Computed values

isolated slab with 8 metal-atom layers built from bulk P21/c HfO$_{2}$ in the (110) orientation, H$_{2}$O adsorbed on both faces, 4 per 38 Å² on each by r2SCAN+rVV10 (remark: not checked against measurements) -> average bond length of 3-fold coordinated surface O 2.07 Å, average Bader charge of 3-fold coordinated surface O -1.29 e, average bond length of surface OH bonded to 1 metal atom 2.13 Å, average net charge from Bader analysis of surface OH coordinated to 1 metal center -0.69 e, mean bond distance from surface OH to its 2 neighbouring cations 2.15 Å, mean net Bader charge of OH bridging 2 cations at the surface -0.69 e